[r²SCAN on HSE06 geometries] gallium nitride, defect pair of an In-for-Ga substitution and a F interstitial (In_Ga–F_i), charge 0, spin 1/2, about C1 symmetry, nucleus: Ga with 4 N at 1.93 to 1.95 Å, 4.54 Å from the atom with the most spin (remark: this charge is never the stable one): nuclear quadrupole coupling constant (NQCC) of gallium-69 = 3.84 MHz, N↑ − N↓ in the atom's Voronoi cell = 0.006 electrons
[PBEsol on HSE06 geometries] β-gallium oxide [C2/m, no. 12], defect pair of a Cl-for-O substitution and a Li-for-Ga substitution (Cl_O–Li_Ga), charge 0, spin 1/2, on the Ga site with 4 O at a mean 1.84 Å and the O site with 3 Ga at a mean 1.91 Å, about C1 symmetry, nucleus: Ga with 6 O at 1.92 to 2.08 Å, 2.0 Å from the atom with the most spin: nuclear quadrupole coupling constant (NQCC) of gallium-69 = 9.95 MHz, N↑ − N↓ in the atom's Voronoi cell = -0.005 electrons